Computed values

[r2SCAN] Co3GeAs2 [P-62m]: density = 7.95 g/cc, energy above the lowest-energy combination of other phases = 206 meV atom⁻¹, atomization energy per atom = 3.95 eV/atom, Fermi-level density of states = 0.49 per eV per atom
[r2SCAN] Mn2SnO6 [P-31m], (10-11)-oriented surface: ionization potential (IP) = 6.90 eV
[r2SCAN] Fe6Ga [R-3m]: volume = 11.9 A^3/atom
[DD-r2SCANH with spin-orbit coupling] ordered KTa0.5Nb0.5O3 [P4mm]: calculated bandgap = 3.66 eV [expt.: KTa0.5Nb0.5O3 (alloy): band gap 3.6 eV]
[r2SCAN] Os2Be2AlSiH [P1]: volume = 10.4 A^3/atom
[r2SCAN] CaSnSiO5 [C2/c]: density = 4.52 g/cc, energy above the lowest-energy combination of other phases = -3 meV atom⁻¹, atomization energy per atom = 5.78 eV/atom [expt.: density 4.3 g/cm³ (malayaite)]
[r2SCAN] FrScTe2 [C2/c], (001) surface: ionization potential (IP) = 5.19 eV
[r2SCAN+rVV10] CuBSe2 [C222]: density = 5.76 g/cc, atomization energy per atom = 4.11 eV/atom
[r2SCAN+U] orthorhombic gadolinium nickelate: bulk modulus = 184 GPa
[r2SCAN+rVV10] Sn2Nb2O7 [P1]: density = 5.68 g/cc, energy above the lowest-energy combination of other phases = 44 meV atom⁻¹, atomization energy per atom = 6.05 eV/atom
[r2SCAN] ZnInSbTe [Pmn21]: volume = 31.9 A^3/atom
[RPBE] Rh2Pd2Be3 [I4mm], (001)-oriented surface (remark: relaxed again to a volume 9% larger than its try's): Ead of N using RPBE = -0.51 eV, Ead of O using RPBE = 0.55 eV, DFT-RPBE ΔΔE_ads(N − O) = -1.05 eV